Calculated properties

Crystal & Symmetry & Method & Mean atomic volume [Å3/atom] \\
\hline
HfMoMn & Imma & r²SCAN & 16.5 \\